DFT (r2SCAN) gives Cr₃Te [Fm3̄m, no. 225] an electronic DOS in a window of about ±0.2 eV centered on the Fermi energy of 0.852 states/eV per atom, an electron spin polarization in an energy window around E_F of -18.33 % and a largest local magnetic moment (spin contribution) of 1.058 Bohr magnetons.

DFT (r2SCAN) predicts that Eu6AgIn [P-6m2] (remark: doubtful) has an electronic DOS in a window of about ±0.2 eV centered on the Fermi energy of 0.879 states/eV per atom and an electron spin polarization in an energy window around E_F of 37.81 %.

DFT (PBE) gives a 2D sheet of TaO₂ an electronic DOS in a window of about ±0.2 eV centered on the Fermi energy of 0.907 states/eV per atom.

TPSS gives ordered Hf₀.₅Ti₀.₅WMo [Imm2, no. 44] (biaxial ε_∥ = -1%, (001) plane) an electronic DOS in a window of about ±0.2 eV centered on the Fermi energy of 0.481 states/eV per atom.

DFT (r2SCAN) predicts that MoAg [Cmmm, no. 65] (+2.4% strain along [100], no Poisson relaxation) has an electronic DOS in a window of about ±0.2 eV centered on the Fermi energy of 0.670 states/eV per atom and an average band velocity magnitude at E_F of 5.947 10⁵ m/s.

PBE+D3(BJ) gives WVSe₄ [P6̄m2, no. 187] (using the WMoSe₄ cell parameters) an electronic DOS in a window of about ±0.2 eV centered on the Fermi energy of 0.234 states/eV per atom, an electron spin polarization in an energy window around E_F of -26.76 % and a largest local magnetic moment (spin contribution) of 0.834 Bohr magnetons.

DFT (PBEsol) gives MnFeNi₂ [I4̄m2, no. 119] (+3.6% (001) biaxial strain, out-of-plane dimension fixed) (remark: not the ground state; doubtful) an electronic DOS in a window of about ±0.2 eV centered on the Fermi energy of 0.743 states/eV per atom and an electron spin polarization in an energy window around E_F of -31.12 %.

PW91 predicts that BiVSe₄ [P6̄m2, no. 187] has an electronic DOS in a window of about ±0.2 eV centered on the Fermi energy of 0.528 states/eV per atom, an electron spin polarization in an energy window around E_F of -8.41 % and a largest local magnetic moment (spin contribution) of 0.975 Bohr magnetons.

r2SCAN+rVV10 gives FeBC [P6₃mc, no. 186] an electronic DOS in a window of about ±0.2 eV centered on the Fermi energy of 0.171 states/eV per atom, an electron spin polarization in an energy window around E_F of -48.23 % and a largest local magnetic moment (spin contribution) of 2.904 Bohr magnetons.

PBE+D3(BJ) predicts that Bi₂O₂Te [R3̄m, no. 166] has an electronic DOS in a window of about ±0.2 eV centered on the Fermi energy of 0.168 states/eV per atom.

DFT (PBE) gives AgScTe₂ [P4/mmm, no. 123] (under 1 GPa) an electronic DOS in a window of about ±0.2 eV centered on the Fermi energy of 0.425 states/eV per atom and an average band velocity magnitude at E_F of 4.823 10⁵ m/s.

DFT (PBE) predicts that cubic ScN has an electronic DOS in a window of about ±0.2 eV centered on the Fermi energy of 0.021 states/eV per atom, an isotropic shear modulus μ (Hill approximation) of 157.7 GPa, a VRH Young's modulus of 374.8 GPa, an elastic stiffness c11 of 390.4 GPa, an elastic stiffness c12 of 105.7 GPa and an elastic stiffness c44 of 168.8 GPa.

DFT (PBE) predicts that rock-salt CuO has an electronic DOS in a window of about ±0.2 eV centered on the Fermi energy of 0.727 states/eV per atom and an average band velocity magnitude at E_F of 4.656 10⁵ m/s.

DFT (PBEsol) gives TlAlAs₂ [P4/mmm, no. 123] an electronic DOS in a window of about ±0.2 eV centered on the Fermi energy of 0.387 states/eV per atom.

DFT (PBEsol) predicts that ordered Cd₀.₅Mg₀.₅ [P6̄m2, no. 187] has an electronic DOS in a window of about ±0.2 eV centered on the Fermi energy of 0.306 states/eV per atom and an average band velocity magnitude at E_F of 11.09 10⁵ m/s.

DFT (PBEsol) predicts that W₄Cr [R3̄m, no. 166] (-3% (112̄0) biaxial strain, out-of-plane dimension fixed) has an electronic DOS in a window of about ±0.2 eV centered on the Fermi energy of 0.541 states/eV per atom, a strain energy of 65.62 meV/atom and an average in-plane stress (tensile positive) of -25.11 GPa.

DFT (PBEsol) predicts that Cu2CdSnO4 [P-3m1] (remark: doubtful) has an electronic DOS in a window of about ±0.2 eV centered on the Fermi energy of 0.426 states/eV per atom.

DFT (PBEsol) gives NiSi [Pmmn, no. 59] ([010] axis strained uniaxially by +2.4%) an electronic DOS in a window of about ±0.2 eV centered on the Fermi energy of 0.272 states/eV per atom, an average band velocity magnitude at E_F of 5.658 10⁵ m/s, a strain energy of 1.581 meV/atom and an applied uniaxial stress (σ > 0 for tension) of 1.940 GPa.

rev-vdW-DF2 predicts that GeSe₂ [P6₃/mmc, no. 194] has an electronic DOS in a window of about ±0.2 eV centered on the Fermi energy of 0.516 states/eV per atom and a ΔE relative to Fdd2 of 234.8 meV/atom.

DFT (LDA) gives RuNi [Pm-3m] an electronic DOS in a window of about ±0.2 eV centered on the Fermi energy of 1.111 states/eV per atom, an average band velocity magnitude at E_F of 4.193 10⁵ m/s and a ΔE relative to P3m1 of 126.6 meV/atom.

vdW-DF-cx gives ZrVSiGe [Pmm2, no. 25] (biaxial ε_∥ = +1.2%, (001) plane) an electronic DOS in a window of about ±0.2 eV centered on the Fermi energy of 0.856 states/eV per atom, a strain energy of 3.674 meV/atom and an average in-plane stress (tensile positive) of 2.937 GPa.

DFT (PBE) predicts that Hf₃Ru₃BiAs₂ [P3, no. 143] (+4.5% (0001) biaxial strain, out-of-plane dimension fixed) has an electronic DOS in a window of about ±0.2 eV centered on the Fermi energy of 0.587 states/eV per atom.

DFT (r2SCAN) gives HfTi₃NbN₅ [R3m, no. 160] (biaxial ε_∥ = -0.5%, (0001) plane) an electronic DOS in a window of about ±0.2 eV centered on the Fermi energy of 0.389 states/eV per atom.

DFT (PBEsol) gives SrN₂ [I4/mmm, no. 139] an electronic DOS in a window of about ±0.2 eV centered on the Fermi energy of 0.488 states/eV per atom and an average band velocity magnitude at E_F of 5.349 10⁵ m/s.